- rhombohedral barium gold germanide BaAu$_{6}$Ge (11$\bar{2}$0) in R$\bar{3}$m, 10.2 Å film: r2SCAN+D3(BJ)-ATM work function φ 4.55 eV
- rhombohedral intermetallic Y$_{4}$Cu$_{2}$ZnGa in R$\bar{3}$m, neutral Zn-on-Y antisite defect (ZnY) (next to 4 Cu, 3 Ga and 1 Zn), 32-atom cell: DFT-r2SCAN average DOS within approximately ±0.4 eV of the Fermi level 0.653 states/eV per atom
- intermetallic Zr$_{2}$CoGa$_{3}$, (10$\bar{1}$0) surface slab, about 9 Å thick (on the ordered crystal's own axes): DFT-HSE06 theoretical bandgap energy 0.00 eV
- tetragonal intermetallic Hf$_{2}$RuRh (1 1 0) in P4/mmm, 6.8 Å film: DFT-r2SCAN surface energy 2.01 J m⁻²
- tetragonal copper aluminate in I4$_{1}$/amd, substitutional Mg on the Cu site (MgCu), 1 in 4: SCAN+rVV10 average DOS within approximately ±0.4 eV of the Fermi level 0.292 states/eV per atom, spin polarization ratio near the Fermi energy -97.99 %, total spin magnetic moment of the cell 3 Bohr magnetons, highest spin magnetic moment among all atomic sites 0.705 Bohr magnetons
- Sc6Ga2N in Fm-3m: DFT-PBEsol bulk modulus B$_{0}$ 86 GPa
- HfRhCuZn in F-43m, Ti substituting for Hf, 1 in 8: DFT-PBEsol substitution energy E$_{sub}$ 0.09 eV
- Sc3SeS2 in Immm, (001) surface, 11.1 Å film: SevenNet-0 (machine-learned potential) surface energy 0.96 J m⁻²
- orthorhombic intermetallic ScPd in Cmcm: HSEsol average DOS within approximately ±0.2 eV of the Fermi level 0.547 states/eV per atom, average band velocity magnitude at E$_{F}$ 5.109 10⁵ m/s
- tetragonal neptunium osmium silicide NpOs$_{2}$Si$_{2}$ in I4/mmm, substitutional Cu on the Os site (CuOs), 1 in 10: DFT (LDA) (remark: doubtful: it includes the strain energy of another functional's geometry) substitution energy E$_{sub}$ 0.55 eV
- intermetallic BaGa$_{3}$Al, (100) surface slab, about 11 Å thick, with Sn for the outermost Al: DFT-PBEsol (remark: doubtful) average DOS within approximately ±0.2 eV of the Fermi level 0.414 states/eV per atom
- orthorhombic magnesium chromium gallium sulfide MgCrGaS$_{4}$ in Imma, substitutional Sb on the S site (SbS) (next to 1 Cr, 2 Ga and 1 Mg), 1 in 16: DFT-r2SCAN (remark: doubtful: the moment doesn't fit the electron count, so bands are partly filled on this k-mesh) total spin magnetic moment of the cell 11.67 Bohr magnetons, highest spin magnetic moment among all atomic sites 2.939 Bohr magnetons
- rhombohedral lead metastannate (11$\bar{2}$0) in R$\bar{3}$, 5.5 Å film: DFT-HSE06 ionization potential (IP) 6.90 eV
- orthorhombic intermetallic La$_{4}$Pt$_{3}$Zn in Pmm2, substitutional Hg on the Zn site (HgZn), 1 in 4: DFT-r2SCAN substitution energy E$_{sub}$ -0.35 eV
- monoclinic intermetallic FeMn$_{2}$Pd$_{2}$Ni$_{3}$ in P2/m: r2SCAN+rVV10 (remark: not the ground state) formation energy -0.15 eV/atom
- CsRbBr2F2 in I4mm, (100) surface, 6.2 Å film: DFT-PBEsol EA 3.54 eV